Simulation summary

HSE06 hybrid DFT gives the N-vacancy pair (NO–VZn) in monoclinic ZnGaInO4 [P2/m] (cations ordered, energetically most favourable configuration at each charge) (remark: the supercell may bias an open shell's anisotropy; not checked against measurements) a slope of the formation energy with tensile biaxial strain in the (001) plane (charge -2, Fermi level at the valence band top) of -162 meV/% and a slope of the formation energy with tensile strain under uniaxial stress along [100] (charge -2, Fermi level at the valence band top) of -43 meV/%.

r2SCAN + Landauer transport gives the intrinsic stacking fault on (1 1 1) with displacement vector 1/6[1 1 -2] in fcc Ir (remark: this method missed its lab check) a specific resistance of 0.134 fΩ m², a mean electron reflection probability of 20.3 % and a Landauer conductance per area of 1.510 ×10¹⁵ S/m².

rev-vdW-DF2 predicts that F/PtSi(011), Si-terminated, axes b < a < c (surface cell area 1.58 nm²) has a work function (0.6 per nm²) of 5.19 eV, a mean Bader charge per adsorbate (0.6 per nm²) of -0.85 e, a work function (2.5 per nm²) of 5.60 eV, a mean Bader charge per adsorbate (2.5 per nm²) of -0.85 e, a work function (5.1 per nm²) of 6.17 eV and a mean Bader charge per adsorbate (5.1 per nm²) of -0.84 e.

r2SCAN+rVV10//rev-vdW-DF2 predicts that the elementary step MoO2Cl2* + * → MoOCl2* + O* on Mo(110) (remark: this method puts whole depositions too far uphill) has a reaction energy (each species adsorbed separately) of -0.31 eV.

r2SCAN molecular dynamics gives one impact of a neutral 25 eV F atom on W(110) without adsorbates (projectile launched perpendicular to the surface, aimed to miss top-layer tungsten by 0.87 Å and tungsten 2.1 Å deep by 0.84 Å, 0 K substrate, depths taken from the highest host atom, negative above it) (remark: one trajectory, not a mean) a kinetic energy of the slab (at 21.4 fs) of 4.64 eV, a kinetic energy of the slab (at 26.1 fs) of 5.53 eV, a kinetic energy of the slab (at 34.9 fs) of 5.88 eV, a kinetic energy of the slab (at 39.1 fs) of 5.21 eV, a kinetic energy of the slab (at 43.3 fs) of 4.49 eV and a kinetic energy of the slab (at 52.1 fs) of 3.23 eV.

rev-vdW-DF2//r2SCAN+rVV10 gives the reaction O-H* + HfI4 → O-HfI3* + HI on Cu2O(100) with a bridging OH density of 5.6 nm⁻², as a model of the native oxide on Cu (1.43 nm² supercell) (remark: r2SCAN+rVV10 missed its lab check on barriers; includes a rearrangement of the surface) an activation barrier (from the adsorbed state) of 1.06 eV.

RPBE//rev-vdW-DF2 predicts that surface decomposition of C2H5* to C2H4* + H* on the Si termination of CoSi2(111) (remark: the barrier may be too low, as DFT didn't follow the whole path) has an activation barrier from the adsorbed reactant of 1.43 eV.

harmonic transition-state theory on rev-vdW-DF2 gives CH3NCCH2(ads) → CH3N(ads) + CH2C(ads) on mixed-terminated (Al/Ni) NiAl(110) (remark: this method missed its lab check on barriers) a log10 of the forward rate constant in s⁻¹ (200 °C) of 1.3, a log10 of the forward rate constant in s⁻¹ (300 °C) of 3.4, a log10 of the forward rate constant in s⁻¹ (400 °C) of 4.9, a log10 of the backward rate constant in s⁻¹ (300 °C, per site at unit coverages) of 2.3 and a log10 of the reaction probability per collision from the gas (300 °C) of -0.1.

CCSD(T)//ωB97X-D3(BJ) predicts that the protolytic elimination of HF from WOF4 + HI to form WOF3I in the gas phase (remark: the same calculation in ωB97M-V missed its lab check on transition metals' reaction enthalpies) has a reaction enthalpy at 298 K of 33.8 kJ/mol.

LAK on r2SCAN geometries predicts that an In atom (neighbours O at 2.09, 2.12, 2.15, 2.16 and 2.16 Å; nearest metal In at 3.17 Å; 5.38 Å from the defect) at an O vacancy (charge +1; the missing O was bonded to 1 In, 2 Ga and 1 Zn; nearest metals In at 1.8 Å, Ga at 2.1 Å, Zn at 2.1 Å, Ga at 2.2 Å and In at 3.8 Å) in amorphous In-Ga-Zn oxide (In:Ga:Zn = 3:1:2) (remark: a learned potential made the glass; it may ionize in a larger cell; this form is never the stable one in HSE06) has a net s spin on the atom (in its PAW sphere) of 0.003 electrons, a net p spin on the atom (in its PAW sphere) of 0.001 electrons and a net d spin on the atom (in its PAW sphere) of 0.000 electrons.

HSE06 on r2SCAN+rVV10 geometries gives monoclinic (P21/c) Hf0.5Zr0.5O2 with V on 12.5% of cation sites and N on 6.25% of anion sites (zero pressure, one Hf14Zr14V4O60N4 SQS) (remark: not checked against measurements) a calculated band gap (counting any defect levels) of 3.60 eV.

transition-state theory on r2SCAN+rVV10 predicts that the reaction Si-O + HCl → Si-Cl + H-O of one molecule with one Si-O bond in vitreous SiO2 (attack on the Si of an SiO4 unit at one 1.62 Å bond chosen for a low saddle point, leaving O shared by 2 Si with a bridging angle of 128°) (remark: not checked against measurements; a learned potential made the glass; may be several orders of magnitude too high; the highest of 2 saddles; rough, as the saddle's unstable mode wasn't resolved; a higher saddle may lie on the way; no tunnelling or back reaction) has a log10 of the rate constant in s⁻¹ (once the molecule is beside the bond, 25 °C) of -7.7 and a log10 of the rate per bond in s⁻¹ (in equilibrium with the gas at 1 bar, 25 °C) of -8.7.